{"formula": "Mg2LaSbO6", "sg": "R-3", "xc": "DFT (PBE)", "computed lowest direct band-gap energy E_dir [eV]": 3.795}
{"formula": "Hf2ZrGeO8", "sg": "P-4m2", "case": "under 1.5 GPa pressure", "xc": "AM05+U", "computed lowest direct band-gap energy E_dir [eV]": 1.220}